First-principles data

| formula | space group | case | theory | remark | result |
|---|---|---|---|---|---|
| Cu3AgPd2 | - | film with its surfaces parallel to the (101) planes, ~8 Å thick ({310} of the parent cubic lattice) | LDA | - | density of states within about 0.2 eV of the Fermi level 0.371 states/eV per atom |
| RhSr3N3 | P6_3/m, No. 176 | (0001) face, film thickness 10.5 Å | r2SCAN | - | density of states within about 0.2 eV of the Fermi level 0.877 states/eV per atom |
| Sn2NiAuBa | - | film with its surfaces parallel to the (100) planes, thickness ≈ 9 Å, indices referred to the ordered cell, Si substituted for the outermost Sn | HSE06 | - | density of states within about 0.2 eV of the Fermi level 0.504 states/eV per atom |
| PtRu4Sc5 | P4/mmm, No. 123 | - | PBEsol | - | density of states within about 0.2 eV of the Fermi level 0.644 states/eV per atom; shear modulus (Hill average) 62.14 GPa; Young's modulus (Hill average) 164.6 GPa; elastic constant C11 258.8 GPa; elastic constant C12 109.6 GPa; elastic constant C13 103.6 GPa |
| Ga10PdLa2 | I4/mmm, No. 139 | (101) face, film thickness 4.3 Å | HSE06 | - | density of states within about 0.2 eV of the Fermi level 0.334 states/eV per atom |
| PtAu4Ag | Cmc21 | (010) surface, 14.8 Å film | r2SCAN | doubtful: the cells may differ in a second way, such as a distortion that only some of them made, so their differences needn't come from the stated change | density of states within about 0.2 eV of the Fermi level 0.322 states/eV per atom |
| PdTa3 | Cmmm, No. 65 | - | r2SCAN+SOC | - | density of states within about 0.2 eV of the Fermi level 0.951 states/eV per atom; mean Fermi velocity 3.980 10⁵ m/s |
| AlW2 | - | film with its surfaces parallel to the (11-20) planes, ~13 Å slab cut parallel to {110} of the cubic parent structure, with Pt occupying the outermost Al sites | r2SCAN | - | density of states within about 0.2 eV of the Fermi level 0.695 states/eV per atom |
| Al6NiCo5 | P2/m, No. 10 | (100) face, film thickness 6.0 Å | PBEsol | - | density of states within about 0.2 eV of the Fermi level 0.680 states/eV per atom |
| ZnCu6Pt5 | Immm, No. 71 | (001) face, film thickness 11.4 Å | r2SCAN | - | density of states within about 0.2 eV of the Fermi level 0.523 states/eV per atom |
| Y2NO | R-3m, No. 166 | (11-20) face, film thickness 10.2 Å | r2SCAN | - | density of states within about 0.2 eV of the Fermi level 0.306 states/eV per atom |
| Pt2Ag | P21/m | (001) surface, 8.3 Å film | PBEsol | - | density of states within about 0.2 eV of the Fermi level 1.146 states/eV per atom |
| Ag2Sn | - | (100) film, about 7 Å thick, with Zr for the outermost Sn | N12 | doubtful | density of states within about 0.2 eV of the Fermi level 0.764 states/eV per atom |
| Zn8Pt2Mn | Immm, No. 71 | (010) face, film thickness 3.5 Å | PBEsol | not the ground state | density of states within about 0.2 eV of the Fermi level 0.521 states/eV per atom; largest spin moment on one atom 4.005 μB |
| IrPtTe6 | R-3 | - | HSE06 | - | density of states within about 0.2 eV of the Fermi level 0.298 states/eV per atom |
| Ag8Sn3 | C2/m | (100) surface, 9.1 Å film | HISS | doubtful | density of states within about 0.2 eV of the Fermi level 0.287 states/eV per atom |